Calculated properties

Compound & System & Method & Remark & Phonon thermal conductivity at room temperature with mean free paths limited to 20 nm by boundary scattering [W/mK] & Phonon thermal conductivity at room temperature with mean free paths limited to 100 nm by boundary scattering [W/mK] & Phonon thermal conductivity at room temperature with mean free paths limited to 1000 nm by boundary scattering [W/mK] \\
\hline
4H-silicon carbide & C vacancy, 4H structure, k site of the C sublattice, defect charge +2, 1e20 defects per cm³, phonon-carrier scattering excluded, isotropic average & r2SCAN + T-matrix and Boltzmann transport & this method missed its lab check on dopants that give free carriers; the defect's scattering is probably a little low; a lower structure may have been missed; this charge state may not be the stable one & 24.2 & 49.0 & 86.3 \\